First-principles data

Mg₂Ir₃PtSi₄ (P4̄m2) by r2SCAN -> reflectance (450 nm) 58 %, reflectance (550 nm) 53 %, reflectance (633 nm) 56 %, reflectance (650 nm) 57 %
Mg₂Ir₃PdSi₄ (P4̄m2) by r2SCAN -> reflectance (450 nm) 58 %, reflectance (550 nm) 56 %, reflectance (633 nm) 59 %, reflectance (650 nm) 60 %
Zr2Ga2Al (P4/mbm) by r2SCAN -> reflectance (450 nm) 49 %, reflectance (550 nm) 51 %, reflectance (633 nm) 52 %, reflectance (650 nm) 52 %
Ti₁₀GaSb₆ (P3̄1m) by r2SCAN -> reflectance (450 nm) 40 %, reflectance (550 nm) 49 %, reflectance (633 nm) 50 %, reflectance (650 nm) 51 %